First-principles data

We ran r2SCAN+rVV10 on the (110) surface of RuB (I41md) (7.0 Å film) and found that its density of states within about 0.2 eV of the Fermi level is 0.708 states/eV per atom.
We ran r2SCAN+D3(BJ) on Hg1 Se2 Sn1 (R3m, rhombohedral) and found that its volume is 30.1 Å³/atom.
When ordered Ta0.5Nb0.5Pd6Zn (I4/mmm, tetragonal) is calculated with HSE06, the volume is 14.9 Å³/atom.
We ran LDA on the (010) surface of CaAgGe2 (Pnma) (10.8 Å film) and found that its density of states within about 0.2 eV of the Fermi level is 0.383 states/eV per atom.